DFT results

| Formula | System | Functional | Remark | Result |
|---|---|---|---|---|
| reaction Ru(dmpd)2* + O* → Ru(dmpd)* + CH3C(CH2)CHC(CH3)CH2O* on Ru(10-11) | dmpd: 2,4-dimethylpentadienyl | harmonic transition-state theory on RPBE//rev-vdW-DF2 | the path may rise further; a lower path, on which other bonds change too, may exist; only an estimate, as no saddle converged | log10 of the forward rate constant in s⁻¹ at 200 °C, per site at unit coverages 4.3; log10 of the forward rate constant in s⁻¹ at 300 °C, per site at unit coverages 5.8; log10 of the forward rate constant in s⁻¹ at 400 °C, per site at unit coverages 6.8; log10 kb (s⁻¹ per site, unit coverages) at 300 °C -9.4 |
| the reaction WBr* → W* + Br* on Si-terminated tetragonal WSi2(112) precovered with 14.5 Si per nm² | 1.24 nm² cell | harmonic transition-state theory on RPBE//rev-vdW-DF2 | the surface itself rearranges; the layer rearranges into a lower form than its reference; the barrier may be too high, as the path starts above the reactants' lowest state; the search may have missed a lower arrangement of the layer | log10 kf(200 °C) in s⁻¹ 4.3; log10 kf(300 °C) in s⁻¹ 5.7; log10 kf(400 °C) in s⁻¹ 6.7 |
| HCN* → CH* + N* step on the (101) face of Al/Cu-terminated θ-CuAl2 | - | harmonic transition-state theory on r2SCAN+rVV10//rev-vdW-DF2 | the same calculation in rev-vdW-DF2 missed its lab check on barriers; the surface itself rearranges | log10 kf(200 °C) in s⁻¹ 4.6; log10 kf(300 °C) in s⁻¹ 6.1; log10 kf(400 °C) in s⁻¹ 7.2; log10 kb (s⁻¹ per site, unit coverages) at 300 °C 0.6; log10 of the reaction probability per incident gas molecule at 300 °C 0.0 |
| the reaction acac* → CH3C(O)CHC(CH2)O* + H* on Al/Cu-terminated η2-CuAl(001) (axes b < c < a) | acac: acetylacetonate | harmonic transition-state theory on r2SCAN+rVV10//rev-vdW-DF2 | the same calculation in rev-vdW-DF2 missed its lab check on barriers | log10 kf(200 °C) in s⁻¹ 3.2; log10 kf(300 °C) in s⁻¹ 4.6; log10 kf(400 °C) in s⁻¹ 5.6; log10 kb (s⁻¹ per site, unit coverages) at 300 °C 1.8 |
| the reaction Hf(N(CH3)2)Cp(NH)* → Hf(N(CH3)2)(Cp)* + NH* on Hf/N-terminated HfN(100) | - | harmonic transition-state theory on RPBE//rev-vdW-DF2 | - | log10 kf(200 °C) in s⁻¹ -9.4; log10 kf(300 °C) in s⁻¹ -5.5; log10 kf(400 °C) in s⁻¹ -2.7; log10 kb (s⁻¹ per site, unit coverages) at 300 °C 6.6 |
| bond cleavage in Ni(CH2CHCH2)2* yielding Ni(CH2CHCH2)(CH2CHCH)* and H* on the Ni/Si-terminated (111) facet of NiSi decorated with Si adatoms at 2.6 nm⁻² | cell cross-section 1.16 nm^2 | harmonic transition-state theory on rev-vdW-DF2 | this method missed its lab check on clean surfaces' barriers; the barrier may be too low, as DFT didn't follow the whole path; may be too fast, as any rise to the separated fragments isn't counted | log10 kf(200 °C) in s⁻¹ 0.0; log10 kf(300 °C) in s⁻¹ 2.2; log10 kf(400 °C) in s⁻¹ 3.8; log10 of the reaction probability per incident gas molecule at 300 °C -0.4 |
| the reaction Mo(acac)3* + O* → Mo(CH3C(O)CC(CH3)O)(acac)2* + OH* on Mo(110) precovered with 6.8 O per nm² | 1.75 nm² cell, acac: acetylacetonate | harmonic transition-state theory on rev-vdW-DF2 | this method missed its lab check on clean surfaces' barriers; close to its periodic image, so may depend on the cell's size; may be too fast, as any rise to the separated fragments isn't counted | log10 of the forward rate constant in s⁻¹ at 200 °C, per site at unit coverages -7.3; log10 of the forward rate constant in s⁻¹ at 300 °C, per site at unit coverages -3.5; log10 of the forward rate constant in s⁻¹ at 400 °C, per site at unit coverages -0.9 |
| decomposition of surface-bound RhCl(CO)2 to surface-bound Rh(CO)2 and Cl on Rh(211) with 3.7 coadsorbed Si atoms per nm² | cell cross-section 1.07 nm^2 | harmonic transition-state theory on optB88-vdW//rev-vdW-DF2 | the same calculation in rev-vdW-DF2 missed its lab check on clean surfaces' barriers; a bond is so stretched that an adsorbate may be little more than its pieces; a ligand is bound by another atom than usual; an adsorbed state may be short-lived; it may split as it lands; no saddle, as the path falls straight to the products; may be too fast, as any rise to the separated fragments isn't counted | log10 kf(200 °C) in s⁻¹ 11.9; log10 kf(300 °C) in s⁻¹ 11.9; log10 kf(400 °C) in s⁻¹ 11.9 |